Formula  Symmetry  System  Theory  Remark  Result
AlGa3P2Sb2  No. 38  lattice parameters set to Ga3AlP2As2 values  DFT (r2SCAN)  -  theoretical smallest valence-to-conduction band gap at the same k-point 0.672 eV
BeZnSi2Bi4  No. 82  -  hybrid DFT (HSE06)  -  mean atomic volume 28.6 Å^3/atom
MoWGe2Si2  Cmmm  -  DFT-PBEsol  -  DOS near E_F (about ±0.2 eV) 0.148 states/eV per atom; G_VRH 173.3 GPa; Hill Young's modulus E_H 405.7 GPa; intraband plasma frequency ω_p (isotropic average) 2.545 eV; direction-averaged ρλ 46.89 10⁻¹⁶ Ω m²; polycrystalline Poisson's ratio ν (Hill average) 0.171
vanadium platinum nitride V3PtN  No. 221  -  DFT-PBEsol  without LO-TO splitting  highest Γ-point phonon frequency 729 cm^-1
cadmium platinum oxide CdPt3O6  No. 65  -  DFT (r2SCAN)  -  theoretical density 11.13 g cm⁻³; mean nearest-neighbor separation 2.036 angstrom; lattice parameter a 7.243 angstrom; unit-cell edge length b 10.22 angstrom; unit-cell edge length c 3.197 angstrom; average distance from the Cd site to its 8 nearest neighbors 2.406 angstrom
yttrium scandium indium nitride YScInN3  No. 156  -2.25% equibiaxial strain in (10-10), other strain components zero  DD-RSH-CAM  -  theoretical band-gap energy 2.29 eV
VTi5C3N3  No. 156  -  r²SCAN+SOC  -  DOS near E_F (about ±0.4 eV) 0.355 states/eV per atom
Ga3PAs2  I-4m2  +1.2% biaxial strain in the (001) plane  WC  -  strain energy per atom 2.329 meV atom⁻¹; average in-plane stress (tensile positive) 1.384 GPa
GeSc2STe3  No. 160  under biaxial strain of +0.5% in the (0001) plane  rVV10  -  softest optical mode frequency at q = 0 (negative if unstable) 33.06 cm^-1
silver cesium aluminum fluoride AgCs2AlF6  No. 225  -  DFT (r2SCAN)  without LO-TO splitting  highest Γ-point phonon frequency 542 cm^-1
Ba-Mg-Al compound BaMgAl  No. 139  [110] axis strained by +2%, remaining dimensions unchanged  TM  -  DOS near E_F (about ±0.2 eV) 0.693 states/eV per atom; strain energy per atom 2.144 meV atom⁻¹; σ_uniaxial (tensile > 0) 1.114 GPa
Al3PAs2  No. 186  -  PET-OMAD-S+D3(BJ) (machine-learned potential)  -  G_VRH 37.27 GPa; Hill Young's modulus E_H 96.36 GPa; single-crystal elastic constant C11 133.5 GPa; single-crystal elastic constant C12 60.10 GPa; single-crystal elastic constant C13 39.73 GPa; single-crystal elastic constant C33 151.9 GPa